Task: estimate the DFT (r2SCAN) result for Co2MnVSb2 in No. 115.
Answer: crystallographic density Dx 7.91 g/cm^3, formation energy ΔEcp relative to the most competing phases -3 meV atom⁻¹, cohesive energy of the solid 3.96 eV atom⁻¹ and DOS(EF) 0.30 per eV per atom

Q: What does r2SCAN+rVV10 give for Cs4GeTe4 in P-43n?
A: The magnetization M is 0.0 μ_B/atom.

Task: estimate the DFT (r2SCAN) result for Al7O3(PO4)5 in C2.
Answer: frequency of the lowest Γ-point optical mode 41 cm⁻¹

Task: estimate the isotropic Eliashberg theory in r2SCAN result for Na4Cl in No. 166.
Answer: r2SCAN-based critical temperature within the isotropic Migdal–Eliashberg formalism 0.0 K